Computed values

* ordered Ge₀.₅Si₂.₅C in R3m: optPBE-vdW electronic density of states near the Fermi level (within about 0.2 eV) 0.135 states/eV per atom
* Ba1 Sn3 Zn2 in P6/mmm: TM (remark: doubtful) electronic density of states near the Fermi level (within about 0.2 eV) 0.375 states/eV per atom
* C1 Si7 in P-4m2, at 10 GPa: HSE electronic density of states near the Fermi level (within about 0.2 eV) 0.015 states/eV per atom
* L12 PdCu3 in Pm-3m: GGA-PBEsol electronic density of states near the Fermi level (within about 0.2 eV) 0.388 states/eV per atom, mean carrier speed at the Fermi energy 6.851 10⁵ m/s